Computed values

r²SCAN+rVV10 predicts that SnPb3O4 (space group I4mm, #107) has an E_mix (ref. PbO and SnO, both P4/nmm) of -14.24 meV atom⁻¹.